DFT results

Formula & Space group & Case & Method & Remark & Substitution energy [eV] \\
\hline
cubic NbMnFeAl & No. 216 & tantalum at the niobium position, substituted fraction x = 1/8 & DFT (PBEsol) & - & -0.2 \\
hexagonal Ba5Ag3 & No. 193 & calcium at the barium position (14-fold site), substituted fraction x = 1/20 & HSE06 hybrid DFT & doubtful: it includes the strain energy of another functional's geometry & -0.1 \\
tetragonal AgCuInGaSe4 & No. 82 & thallium at the indium position, substituted fraction x = 1/4 & r2SCAN-L & doubtful: it includes the strain energy of another functional's geometry & 1.0 \\
rhombohedral Al4C3 & - & antimony at the carbon position (5-fold site), substituted fraction x = 1/27 & HSE06 hybrid DFT & - & 6.4 \\
tetragonal AgCu2GaS4 & No. 121 & arsenic at the sulfur position, substituted fraction x = 1/16 & SOGGA11 & doubtful: it includes the strain energy of another functional's geometry & 0.8 \\
orthorhombic Sc2In2GaN5 & No. 71 & titanium at the scandium position, substituted fraction x = 1/6 & DFT (PBEsol) & - & 1.1 \\
Cd3Hg3S2Te4 & Pm & Cl substituting for Te (site 3 of 4), 1 in 8 & DFT-LDA & doubtful: it includes the strain energy of another functional's geometry & -0.5 \\
trigonal AgZnGa & No. 156 & aluminum at the gallium position, substituted fraction x = 1/9 & MACE-MPA-0 (machine-learned potential) & - & 0.0 \\
HfZr2NbN4 & P2/m & C substituting for N (next to 2 Hf, 1 Nb and 3 Zr), 1 in 16 & r2SCAN meta-GGA & - & 1.3 \\
cubic Ba2SrSeO6 & No. 225 & hydrogen at the oxygen position, substituted fraction x = 1/24 & HSE06 hybrid DFT & doubtful: it includes the strain energy of another functional's geometry & 4.4 \\
monoclinic Ge8SSe5Te2 & No. 6 & antimony at the germanium position (site 6 of 8), substituted fraction x = 1/16 & rVV10 & - & 0.7 \\
LiNbO3-type MgTiO3 & No. 161 & hydrogen at the oxygen position, substituted fraction x = 1/24 & optB88-vdW & doubtful: it includes the strain energy of another functional's geometry & 5.5 \\
zinc-blende GaAs & - & indium at the gallium position, substituted fraction x = 1/27 & DFT (PBEsol) & - & 0.4 \\
triclinic Pt10GeSi4 & No. 2 & arsenic at the silicon position (site 2 of 2), substituted fraction x = 1/8 & r2SCAN+SOC & doubtful: it includes the strain energy of another functional's geometry & 1.7 \\
Mg3Ga13 & Amm2 & Zn substituting for Ga (site 3 of 7), 1 in 26 & DFT (PBEsol) & - & 0.1 \\
HfZr4Zn3 & P4/mmm & Ti substituting for Zr (next to 4 Hf, 4 Zn and 4 Zr), 1 in 16 & r2SCAN meta-GGA & - & 0.2 \\